Computed values

a shorted capacitor of tetragonal (P4mm) BaTiO3 (001) between Rh(001) electrodes, 16 cation planes thick, ending in TiO2 below and BaO above, fcc Rh strained to fit the film, abrupt single-domain model, polarized toward the top interface, reached by spontaneous reversal from the opposite polarity | LDA on r²SCAN+rVV10 geometries (remark: the same calculation in HSE06 missed its lab check) | electron injection barrier at the electrode from which the polarization points away 0.32 eV | Φn (P pointing toward the interface) 0.55 eV | p-type Schottky barrier with polarisation pointing away from the interface 1.46 eV | hole Schottky barrier height with polarization pointing toward the interface 1.23 eV
shorted MIM capacitor with a wurtzite Al0.75Sc0.25N(0001) dielectric and Ni(111) electrodes, 8 cation layers thick, ordered alloy with minority cations in zigzag chains, fcc Ni strained to match the film, abrupt interfaces, single domain | PBEsol with a finer k-mesh on r²SCAN+rVV10 geometries (remark: the same calculation in HSE06 missed its lab check) | electron injection barrier at the electrode from which the polarization points away 1.76 eV | Φn (P pointing toward the interface) 2.04 eV | p-type Schottky barrier with polarisation pointing away from the interface 1.83 eV | hole Schottky barrier height with polarization pointing toward the interface 1.55 eV